Simulation summary

trigonal Ca₁₀(AsO₄)₆(O₂) (P3̄, #147), (101̄1)-oriented surface by r2SCAN => surface formation energy 0.84 J m⁻²
tetragonal FeGa₂(112) surface (P4/mmm, #123) by r2SCAN => surface formation energy 1.66 J m⁻²
TlGa8Al7As16 (I-42m), (112) surface by r2SCAN => surface formation energy 0.92 J m⁻²
orthorhombic Ta₂NbCo₃Si₃(021) surface (Pnma, #62), non-spin-polarized by r2SCAN => surface formation energy 3.15 J m⁻²
hexagonal VRu₃(101̄0) surface (P6₃/mmc, #194) by r2SCAN => surface formation energy 2.53 J m⁻²
orthorhombic AgScHfO₄(010) surface (Pmc2₁, #26) by r2SCAN => surface formation energy 0.79 J m⁻²
Li12Ge2S5 (R-3m), (10-17) surface by r2SCAN => surface formation energy 0.44 J m⁻²
BaIrAs3 (I4mm), (112) surface by r2SCAN => surface formation energy 0.57 J m⁻²
cubic Li₂MgCl₄(111) surface (Fd3̄m, #227) by r2SCAN => surface formation energy 0.31 J m⁻²
SmPd2Pb (Fm-3m), (110) surface by r2SCAN => surface formation energy 0.94 J m⁻²
tetragonal LiRh₄In₅(210) surface (P4/m, #83) by r2SCAN+rVV10 => surface formation energy 1.32 J m⁻²
tetragonal La₃Si₆N₁₁(101) surface (P4bm, #100) by r2SCAN => surface formation energy 2.01 J m⁻²
tetragonal Ba₃TiO₅(201) surface (P4/ncc, #130) by r2SCAN+U (remark: perhaps lowered by a distortion) => surface formation energy 0.74 J m⁻²
orthorhombic Sc₇O₆N₂(130) surface (Cmcm, #63) by r2SCAN => surface formation energy 1.38 J m⁻²
cubic TaRu₃(111) surface (Pm3̄m, #221) by r2SCAN => surface formation energy 2.50 J m⁻²
orthorhombic TiNiGe(013) surface (Pnma, #62), non-spin-polarized by r2SCAN => surface formation energy 2.08 J m⁻²
cubic BaSrIrTaO₆(110) surface (F4̄3m, #216) by r2SCAN => surface formation energy 1.61 J m⁻²
orthorhombic ScHf₂N(130) surface (C222₁, #20) by r2SCAN => surface formation energy 1.92 J m⁻²
pseudocubic Si₃P₄(100) surface (P4̄3m, #215) by r2SCAN => surface formation energy 0.77 J m⁻²
tetragonal TiFe₂Ni₈Ga₄Ge(201) surface (P4/mmm, #123) by r2SCAN => surface formation energy 1.91 J m⁻²
Mn2Rh3Sb (P-3m1), (10-13) surface by r2SCAN => surface formation energy 1.58 J m⁻²
PaOI3 (C2/m), (10-1) surface by r2SCAN+rVV10 => surface formation energy 0.12 J m⁻²
orthorhombic Ti₃V₅Co₈Cu₃Si₈(001) surface (Pmm2, #25), non-spin-polarized by r2SCAN (remark: may be polar) => surface formation energy 2.50 J m⁻²
hexagonal Mn₃Fe₃BP₂(213̄1) surface (P6̄2m, #189) by r2SCAN => surface formation energy 2.03 J m⁻²
NbReB2 (Amm2), (013) surface by r2SCAN => surface formation energy 2.22 J m⁻²
tetragonal Zr₂Ta₂W₃O₂(109) surface (I4/mmm, #139) by r2SCAN+rVV10 => surface formation energy 2.76 J m⁻²
Ba2HfSnO6 (Fm-3m), (110) surface by r2SCAN => surface formation energy 1.46 J m⁻²
monoclinic InAlOTe₂(001) surface (Cm, #8) by r2SCAN+rVV10 => surface formation energy 0.13 J m⁻²
tetragonal Ta₃B₂(301) surface (P4/mbm, #127) by r2SCAN => surface formation energy 3.54 J m⁻²
SrCaYTaO6 (P-1), (001) surface, another cut by r2SCAN => surface formation energy 1.21 J m⁻²
monoclinic HfTe₃(102) surface (P2₁/m, #11) by vdW-DF-cx (remark: perhaps lowered by a distortion) => surface formation energy 0.36 J m⁻²
Fe6Al7 (R-3m), (02-21) surface by r2SCAN => surface formation energy 1.98 J m⁻²